DFT results

At the GGA-PBEsol level, a neutral argon interstitial defect in ScHfSb (#129) (24-atom cell) shows a density of states within about 0.4 eV of the Fermi energy of 0.696 states/eV per atom.